We ran CCSD(T)//ωB97X-D3(BJ) on the gas-phase dissociative electron attachment e⁻ + SiF2(OMe) → SiF(OMe) + F⁻ (remark: not checked against measurements) and found that its thermochemical reaction threshold ΔE(0 K) is 1.14 eV.

When dissociative ionization of gaseous Al(CF$_3$)Cl into Al(CF$_3$) + Cl⁺ + 2 e⁻ by electron impact is calculated with CCSD(T)//ωB97X-D3(BJ) (remark: not checked against measurements), the thermochemical reaction threshold ΔE(0 K) is 16.23 eV.

We ran B2GP-PLYP-D3(BJ)//ωB97X-D3(BJ) on the gas-phase DEA reaction BiOCl + e⁻ → BiCl⁻ + O (remark: not checked against measurements) and found that its thermochemical reaction threshold ΔE(0 K) is 1.91 eV.

We ran B2GP-PLYP-D3(BJ)//ωB97X-D3(BJ) on the gas-phase dissociative ionization e⁻ + HfFCl → HfF⁺ + Cl + 2 e⁻ (remark: not checked against measurements) and found that its thermochemical reaction threshold ΔE(0 K) is 12.21 eV.

We ran r2SCAN-D4//ωB97X-D3(BJ) on the gas-phase dissociative electron attachment e⁻ + EtCHO → CH2CHO + CH3⁻ (parent molecule: propanal) (remark: not checked against measurements) and found that its thermochemical reaction threshold ΔE(0 K) is 3.29 eV.

We ran CCSD(T)//ωB97X-D3(BJ) on the gas-phase DEA reaction WOCl$_2$ + e⁻ → WOCl⁻ + Cl (remark: not checked against measurements; some of this molecule's thresholds have a large triples correction; a ground state's spin is unsure) and found that its thermochemical reaction threshold ΔE(0 K) is 2.68 eV.

When the gas-phase dissociative electron attachment e⁻ + Hf(NMe2)2(OH) → Hf(NMe2)(OH)⁻ + NMe2 is calculated with r2SCAN-D4//ωB97X-D3(BJ) (remark: not checked against measurements), the thermochemical reaction threshold ΔE(0 K) is 3.56 eV.

We ran PBE0-D3(BJ)//ωB97X-D3(BJ) on the gas-phase dissociative electron attachment e⁻ + ZnMe(OH) → ZnMe + OH⁻ (remark: not checked against measurements) and found that its thermochemical reaction threshold ΔE(0 K) is 2.63 eV.

When the gas-phase dissociative electron attachment e⁻ + InCl2(OEt) → InCl(OEt)⁻ + Cl is calculated with ωB97M-V//ωB97X-D3(BJ) (remark: not checked against measurements), the thermochemical reaction threshold ΔE(0 K) is 0.75 eV.

When the gas-phase dissociative electron attachment e⁻ + Mo(CO)3(PMe3) → Mo(CO)2(PMe3)⁻ + CO is calculated with r2SCAN-D4//ωB97X-D3(BJ) (remark: not checked against measurements), the thermochemical reaction threshold ΔE(0 K) is 1.19 eV.

When the gas-phase ion-pair formation e⁻ + Hf(NCO) → Hf⁺ + NCO⁻ + e⁻ is calculated with B2GP-PLYP-D3(BJ)//ωB97X-D3(BJ) (remark: not checked against measurements; an atom's spin-orbit lowering may be too small), the thermochemical reaction threshold ΔE(0 K) is 8.32 eV.

When the gas-phase dissociative electron attachment e⁻ + WBr6 → WBr5⁻ + Br is calculated with ωB97M-V//ωB97X-D3(BJ) (remark: not checked against measurements; far from the other functionals), the thermochemical reaction threshold ΔE(0 K) is -2.77 eV.

When the gas-phase reaction e + Si$_2$H$_5$Cl → SiH$_3$⁺ + SiH$_2$Cl + 2e (parent molecule: chlorodisilane) is calculated with r2SCAN-D4//ωB97X-D3(BJ) (remark: not checked against measurements), the thermochemical reaction threshold ΔE(0 K) is 11.34 eV.

We ran B2GP-PLYP-D3(BJ)//ωB97X-D3(BJ) on IrF$_4$⁺ formation from gas-phase IrF$_5$ (e⁻ + IrF$_5$ → IrF$_4$⁺ + F + 2e⁻) (remark: not checked against measurements; a ground state's spin is unsure) and found that its thermochemical reaction threshold ΔE(0 K) is 13.83 eV.

When the gas-phase ion-pair process e⁻ + RhF(NH$_2$) → RhF⁺ + NH$_2$⁻ + e⁻ is calculated with r2SCAN-D4//ωB97X-D3(BJ) (remark: not checked against measurements; a ground state's spin is unsure), the thermochemical reaction threshold ΔE(0 K) is 11.44 eV.

We ran ωB97M-V//ωB97X-D3(BJ) on the gas-phase dissociative electron attachment e⁻ + SiCl3(StBu) → SiCl3⁻ + StBu (remark: not checked against measurements) and found that its thermochemical reaction threshold ΔE(0 K) is 0.77 eV.

We ran B2GP-PLYP-D3(BJ)//ωB97X-D3(BJ) on the gas-phase dissociative ionization e⁻ + AsCl2(SMe) → AsCl(SMe) + Cl⁺ + 2 e⁻ (remark: not checked against measurements) and found that its thermochemical reaction threshold ΔE(0 K) is 16.04 eV.

We ran B2GP-PLYP-D3(BJ)//ωB97X-D3(BJ) on the gas-phase dissociative ionization e⁻ + Nb(NH2) → Nb + NH2⁺ + 2 e⁻ (remark: not checked against measurements) and found that its thermochemical reaction threshold ΔE(0 K) is 14.99 eV.

When the electron-induced heterolytic cleavage SiHClBrI → SiHBrI⁺ + Cl⁻ in the gas phase is calculated with CCSD(T)//ωB97X-D3(BJ) (remark: not checked against measurements), the thermochemical reaction threshold ΔE(0 K) is 8.47 eV.

We ran r2SCAN-D4//ωB97X-D3(BJ) on the gas-phase dissociative ionization e⁻ + RuO(OH)2 → RuO(OH)⁺ + OH + 2 e⁻ (remark: not checked against measurements; a ground state's spin is unsure) and found that its thermochemical reaction threshold ΔE(0 K) is 12.25 eV.

We ran ωB97M-V//ωB97X-D3(BJ) on the gas-phase dissociative electron attachment e⁻ + In(acac)3 → In(acac)2 + acac⁻ (acac: acetylacetonato) (remark: not checked against measurements) and found that its thermochemical reaction threshold ΔE(0 K) is 1.15 eV.

We ran PBE0-D3(BJ)//ωB97X-D3(BJ) on the gas-phase reaction e + Os(OH)$_2$ → OH⁺ + Os(OH) + 2e (remark: not checked against measurements; a ground state's spin is unsure) and found that its thermochemical reaction threshold ΔE(0 K) is 17.23 eV.

When the gas-phase ion-pair formation e⁻ + Se(SiMe3)Cl → SeCl⁻ + SiMe3⁺ + e⁻ is calculated with ωB97M-V//ωB97X-D3(BJ) (remark: not checked against measurements), the thermochemical reaction threshold ΔE(0 K) is 7.07 eV.

When the loss of O⁻ from COI$_2$ on gas-phase electron attachment to leave neutral CI$_2$ is calculated with CCSD(T)//ωB97X-D3(BJ) (remark: not checked against measurements), the thermochemical reaction threshold ΔE(0 K) is 5.82 eV.

We ran PBE0-D3(BJ)//ωB97X-D3(BJ) on the gas-phase dissociative ionization e⁻ + ZrF4(NHMe2) → ZrF3(NHMe2)⁺ + F + 2 e⁻ (remark: not checked against measurements) and found that its thermochemical reaction threshold ΔE(0 K) is 12.24 eV.

We ran B2GP-PLYP-D3(BJ)//ωB97X-D3(BJ) on the ion-pair channel e⁻ + Si(CF$_3$)$_3$(g) → Si(CF$_3$)$_2$⁺(g, rearranged) + CF$_3$⁻(g) + e⁻ (remark: not checked against measurements) and found that its thermochemical reaction threshold ΔE(0 K) is 8.37 eV.

We ran ωB97M-V//ωB97X-D3(BJ) on dissociative electron attachment to gas-phase As(NH$_2$)$_2$ forming NH$_2$⁻ and As(NH$_2$) (remark: not checked against measurements; a ground state's spin is unsure) and found that its thermochemical reaction threshold ΔE(0 K) is 2.17 eV.

When the gas-phase dissociative electron attachment e⁻ + In(dmp) → In⁻ + dmp (dmp: 3-dimethylaminopropyl) is calculated with CCSD(T)//ωB97X-D3(BJ) (remark: not checked against measurements; an atom's spin-orbit lowering may be too small), the thermochemical reaction threshold ΔE(0 K) is 2.23 eV.

When the gas-phase dissociative ionization e⁻ + Mo(NtBu)2F2 → Mo(NtBu)F2⁺ + NtBu + 2 e⁻ is calculated with PBE0-D3(BJ)//ωB97X-D3(BJ) (remark: not checked against measurements; the double hybrid and the other functionals disagree), the thermochemical reaction threshold ΔE(0 K) is 12.26 eV.

When the gas-phase ion-pair formation e⁻ + B(OEt)3 → B(OEt)2⁺ + OEt⁻ + e⁻ is calculated with PBE0-D3(BJ)//ωB97X-D3(BJ) (remark: not checked against measurements), the thermochemical reaction threshold ΔE(0 K) is 9.80 eV.

When the gas-phase dissociative electron attachment e⁻ + Ru(MeCp) → Ru⁻ + MeCp is calculated with PBE0-D3(BJ)//ωB97X-D3(BJ) (remark: not checked against measurements; an atom's spin-orbit lowering may be too small), the thermochemical reaction threshold ΔE(0 K) is 2.25 eV.

When the gas-phase dissociative ionization e⁻ + ZrCl3(StBu) → ZrCl2(StBu) + Cl⁺ + 2 e⁻ is calculated with r2SCAN-D4//ωB97X-D3(BJ) (remark: not checked against measurements), the thermochemical reaction threshold ΔE(0 K) is 18.11 eV.